Computed values

LaPdAu11 (C2/m) by r2SCAN → unscreened plasma energy of free electrons 4.26 eV, least unscreened plasma energy over polarisations 3.36 eV, plasmonic quality −ε1/ε2 at 633 nm 0.43, sunlight absorbed by an opaque piece 35 %, daylight through a 10 nm film 29 %, width of hyperbolic range 0.00 eV
Ag1 Cu3 (Imma) by r2SCAN → unscreened plasma energy of free electrons 8.84 eV, least unscreened plasma energy over polarisations 8.63 eV, plasmonic quality −ε1/ε2 at 633 nm 1.6, sunlight absorbed by an opaque piece 18 %, daylight through a 10 nm film 44 %, width of hyperbolic range 0.00 eV
Co1 Cr1 Nb1 (Imma) by r2SCAN → unscreened plasma energy of free electrons 3.42 eV, least unscreened plasma energy over polarisations 3.21 eV, lowest plasmon 9.87 eV, sunlight absorbed by an opaque piece 37 %, daylight through a 10 nm film 12 %, width of hyperbolic range 0.00 eV
Au3 Ge4 Pt1 Sr2 (P-4m2) by r2SCAN → unscreened plasma energy of free electrons 5.04 eV, least unscreened plasma energy over polarisations 3.33 eV, lowest plasmon 13.04 eV, plasmonic quality −ε1/ε2 at 633 nm 0.45, sunlight absorbed by an opaque piece 37 %, daylight through a 10 nm film 35 %
Hf1 In1 S2 (R3m) by r2SCAN → unscreened plasma energy of free electrons 3.96 eV, least unscreened plasma energy over polarisations 1.48 eV, lowest plasmon 2.11 eV, width of clear window above plasmon 0.00 eV, sunlight absorbed by an opaque piece 52 %, daylight through a 10 nm film 81 %
Cu3 Ni1 (C2/m) by r2SCAN → unscreened plasma energy of free electrons 6.28 eV, least unscreened plasma energy over polarisations 6.08 eV, lowest plasmon 10.62 eV, plasmonic quality −ε1/ε2 at 633 nm 0.59, sunlight absorbed by an opaque piece 31 %, daylight through a 10 nm film 26 %
Y8Se3S4 (C2/m) by r2SCAN → unscreened plasma energy of free electrons 2.84 eV, least unscreened plasma energy over polarisations 2.53 eV, lowest plasmon 17.05 eV, plasmonic quality −ε1/ε2 at 633 nm 1.0, sunlight absorbed by an opaque piece 38 %, daylight through a 10 nm film 53 %
Hf4 Ir1 Rh5 (C2/m) by r2SCAN → unscreened plasma energy of free electrons 3.19 eV, least unscreened plasma energy over polarisations 2.94 eV, lowest plasmon 21.03 eV, sunlight absorbed by an opaque piece 45 %, daylight through a 10 nm film 22 %, width of hyperbolic range 0.00 eV
Pd3CuGa (Cmcm) by r2SCAN → unscreened plasma energy of free electrons 5.55 eV, least unscreened plasma energy over polarisations 5.16 eV, plasmonic quality −ε1/ε2 at 633 nm 0.50, sunlight absorbed by an opaque piece 34 %, daylight through a 10 nm film 31 %, width of hyperbolic range 0.00 eV
Ce1 Lu3 Ru3 (R3m) by r2SCAN → unscreened plasma energy of free electrons 3.13 eV, least unscreened plasma energy over polarisations 2.97 eV, lowest plasmon 13.79 eV, sunlight absorbed by an opaque piece 45 %, daylight through a 10 nm film 19 %, width of hyperbolic range 0.00 eV
Co2 Ta1 V1 (P4/mmm) by r2SCAN → unscreened plasma energy of free electrons 3.58 eV, lowest plasmon 17.20 eV, sunlight absorbed by an opaque piece 46 %, daylight through a 10 nm film 18 %, width of hyperbolic range 0.00 eV, mean interband ε2 from 800 to 2500 nm 26
TaPd5As (P4/mmm) by r2SCAN → unscreened plasma energy of free electrons 2.69 eV, lowest plasmon 21.26 eV, sunlight absorbed by an opaque piece 44 %, daylight through a 10 nm film 17 %, width of hyperbolic range 0.00 eV, mean interband ε2 from 800 to 2500 nm 32
iridium disulfide (C2/m) by r2SCAN → unscreened plasma energy of free electrons 2.05 eV, least unscreened plasma energy over polarisations 1.52 eV, lowest plasmon 23.19 eV, sunlight absorbed by an opaque piece 59 %, daylight through a 10 nm film 33 %, width of hyperbolic range 0.10 eV
Mo6GaAl (Pm-3) by r2SCAN → unscreened plasma energy of free electrons 4.25 eV, lowest plasmon 21.50 eV, sunlight absorbed by an opaque piece 38 %, daylight through a 10 nm film 14 %, mean interband ε2 from 800 to 2500 nm 54
Al1 Cu1 Sr1 Zn2 (Imm2) by r2SCAN → unscreened plasma energy of free electrons 5.94 eV, least unscreened plasma energy over polarisations 5.17 eV, lowest plasmon 12.12 eV, plasmonic quality −ε1/ε2 at 633 nm 1.0, sunlight absorbed by an opaque piece 29 %, daylight through a 10 nm film 30 %
AuZn13 (C2/m) by r2SCAN → unscreened plasma energy of free electrons 6.22 eV, least unscreened plasma energy over polarisations 5.55 eV, lowest plasmon 12.15 eV, plasmonic quality −ε1/ε2 at 633 nm 0.64, sunlight absorbed by an opaque piece 22 %, daylight through a 10 nm film 9 %